When a vacant Si site near the boundary between Al2O3 and a Si(001) substrate (3.0 Å into the Si from interface 2, the lower (001) face of Si against Al2O3, at a site bonded to 4 Si) is calculated with HSE06 (remark: one site in one model), the net spin moment (charge state -2) is 0.00 μB and the shortest distance across the vacancy, Si-Si (charge state -2) is 2.67 Å. When a pair made of a F dopant on an O site and a Ge dopant on an Y site in C-type yttrium oxide (charge -1, spin 1/2, on the Y site with 6 O at a mean 2.28 Å, about C1 symmetry, nucleus: O with 1 Ge at 1.89 Å and 3 Y at 2.25 to 2.40 Å, 1.89 Å from the atom with the most spin) is calculated with HSE06, the principal ¹⁷O hyperfine value (smallest in size) is 3.90 MHz, the principal ¹⁷O hyperfine value (middle in size) is 4.12 MHz, the principal ¹⁷O hyperfine value (largest in size) is -15.9 MHz and the core-polarization part of the isotropic ¹⁷O hyperfine coupling is 4.56 MHz. We ran r2SCAN on H in an interstitial position in hafnium diboride (P6/mmm) (H at its preferred site, with 1 B in its coordination shell) and found that its vibrational energy ħω of H in the fixed host (lowest of three modes) is 133 meV, its vibrational energy ħω of H in the fixed host (middle of three modes) is 198 meV and its vibrational energy ħω of H in the fixed host (highest of three modes) is 198 meV. We ran harmonic transition-state theory on optB88-vdW//rev-vdW-DF2 on the surface step H2* + I* → HI* + H* on an Mo(321) slab carrying 6.3 preadsorbed I atoms per nm² (in-plane cell area 1.11 nm²) (remark: the same calculation in rev-vdW-DF2 missed its lab check on clean surfaces' barriers; an adsorbed state may be short-lived; only an estimate, as no saddle converged) and found that its log10 of the forward rate constant in s⁻¹ (200 °C, per site at unit coverages) is -8.7, its log10 of the forward rate constant in s⁻¹ (300 °C, per site at unit coverages) is -5.6, its log10 of the forward rate constant in s⁻¹ (400 °C, per site at unit coverages) is -3.5 and its log10 of the backward rate constant in s⁻¹ (300 °C, per site at unit coverages) is 4.2. We ran LAK on r²SCAN geometries on a Ga atom (bonded to 4 O; 3.87 Å from the defect) at interstitial H (charge +1; as a hydroxyl; nearest metals Zn at 2.3 Å, Ga at 2.3 Å, Zn at 2.8 Å, Ga at 2.9 Å and Ga at 3.0 Å) in amorphous In-Ga-Zn oxide (In:Ga:Zn = 1:3:2) (remark: such values missed their lab check; a learned potential made the glass; includes a lasting rearrangement of the glass) and found that its quadrupole coupling C_Q of ⁷¹Ga is -18.7 MHz. When Mg on In's site next to N on O's site in bixbyite In2O3 (Ia-3) (in its lowest form at each charge) is calculated with DD-r²SCAN (remark: the supercell may bias an open shell's anisotropy; not checked against measurements), the slope of the formation energy with tensile biaxial strain in the (001) plane (charge +2, Fermi level at the valence band top, minimum over orientations) is -79 meV/%, the slope of the formation energy with tensile biaxial strain in the (001) plane (charge +2, Fermi level at the valence band top, maximum over orientations) is 13 meV/%, the slope of the formation energy with tensile strain under uniaxial stress along [110] (charge +2, Fermi level at the valence band top, minimum over orientations) is -34 meV/% and the slope of the formation energy with tensile strain under uniaxial stress along [110] (charge +2, Fermi level at the valence band top, maximum over orientations) is 29 meV/%. We ran CCSD(T)//ωB97X-D3(BJ) on the reaction of Ru(NH2)F4 with NH3 to form Ru(NH2)2F3 and HF in the gas phase (remark: the same calculation in ωB97M-V missed its lab check on activation energies; its basis overbinds saddles with such heavy atoms, so the barrier is probably too low) and found that its activation enthalpy at 298 K (from separated reactants, doublet path) is -47.1 kJ/mol. We ran HSE06 on r²SCAN geometries on a Ga atom (bonded to 4 O; 3.47 Å from the defect) at interstitial H (charge -1; as a hydroxyl; nearest metals Ga at 2.4 Å, Ga at 2.5 Å, Ga at 2.6 Å, Ga at 2.8 Å and Zn at 3.0 Å) in amorphous Ga-Zn oxide (Ga:Zn = 2:1) (remark: such values missed their lab check; a learned potential made the glass; metals trap two of the electrons; includes a lasting rearrangement of the glass) and found that its quadrupole coupling C_Q of ⁷¹Ga is 14.5 MHz. When a pair made of a Cd dopant on a Ga site and an In dopant on a Ga site in gallium nitride (charge 0, spin 1/2, about Cs symmetry, nucleus: Ga with 4 N at 1.93 to 1.95 Å, 1.95 Å from the atom with the most spin, mean of 2 alike) is calculated with PBEsol on HSE06 geometries (remark: the isotropic part lacks core polarization), the isotropic ⁶⁹Ga hyperfine coupling a is -42.4 MHz and the axial ⁶⁹Ga hyperfine coupling b (A∥ = a + 2b) is 1.47 MHz. We ran optB88-vdW on rev-vdW-DF2 geometries on an ordered monolayer of the sulfonic acid C10H5F17O3S (R-SO3H → RSO3* + ½ H2, R = 1H,1H,2H,2H-perfluorodecyl) on clean RuAl(110) surface (remark: this kind of calculation missed its lab check; r2SCAN+rVV10's magnetism here may be an artefact) and found that its packing density with the lowest energy per molecule (out of 2.28, 2.66 and 3.19) is 3.19 molecules/nm². When the band of the C-H stretch of CH bonded to two C and Ru (the lower in wavenumber of 2 such; one mode per cell) at the reacting site after the step Ru(EtCp)2 → C14H17Ru* + H* (Ru(EtCp)2 dissociates at a C-H bond of an ethyl's CH3) on Ir(111), with a quarter layer of O in fcc hollows (2×2) (1.0 nm² cell) is calculated with PBEsol (remark: such values missed their lab check in r2SCAN+rVV10; the product may have lower forms), the harmonic wavenumber is 3059 cm-1. We ran rev-vdW-DF2 on HCOO on Ru(0001) with 1.3 dmpd nm⁻² preadsorbed (1.59 nm² cell, dmpd: 2,4-dimethylpentadienyl) (remark: this method missed its lab check on clean surfaces; the clean surface's cell may differ in width) and found that its change in adsorption energy from the clean surface (positive if weaker) is -0.09 eV. We ran r2SCAN on a near-interface V_O–F defect in the Al2O3/Al0.25Ga0.75N(0001) stack (interface 2 between Al0.25Ga0.75N (N face, (000-1)) and amorphous Al2O3, 1.1 Å into the Al2O3) (remark: one site in one model; shallow levels aren't counted) and found that its stable charge across the gap of Al0.25Ga0.75N is 1 e. When gaseous MnOCl2 (name: dichlorooxomanganese) is calculated with G0W0@ωB97X-D3(BJ)//ωB97X-D3(BJ) (remark: not checked against measurements), the binding energy of occupied level 7 (counted from the highest, with levels of like energy grouped) is 12.6 eV, the binding energy of occupied level 8 (counted from the highest, with levels of like energy grouped) is 12.9 eV, the binding energy of occupied level 9 (counted from the highest, with levels of like energy grouped) is 13.0 eV, the binding energy of occupied level 10 (counted from the highest, with levels of like energy grouped) is 13.1 eV, the binding energy of occupied level 11 (counted from the highest, with levels of like energy grouped) is 13.4 eV and the binding energy of occupied level 12 (counted from the highest, with levels of like energy grouped) is 13.9 eV. We ran r²SCAN+rVV10 on the reaction La(OiPr)2* + Cl* + iPrOH(g) → La(OiPr)3* + HCl(g) at a top La atom (originally bonded to 8 Cl) on (10-10) LaCl3 (surface area of 1.96 nm² per cell) (remark: not checked against measurements) and found that its reaction energy of the ligand's uptake is 0.67 eV. When the aqueous conversion of [Cr(C2H7NO)(C2H8NO)(OH)(H2O)2]³⁺ (octahedral, quartet, ligand bound by 2 alcohol OH and 1 amine N, protonated at amine N and coordinated alcohol O ×2) to [Cr(C2H7NO)2(H2O)4]³⁺ (octahedral, quartet, ligand bound by 2 amine N, protonated at alcohol O ×2) (balanced by liquid water; ligand, in any protonation state: ethanolamine) is calculated with ωB97M-V/SMD//B3LYP-D4 with no outer waters (remark: not checked against measurements), the standard Gibbs energy change at 25 °C is 26.6 kJ/mol.